Simulation summary

## Ge3Pt2SiZr2 (space group No. 6)
DFT (r2SCAN) results
remark: doubtful: it includes the strain energy of another functional's geometry
mixing energy relative to ZrPtSi2 and ZrPtGe2 in the Pmn21 structure: 11.43 meV/atom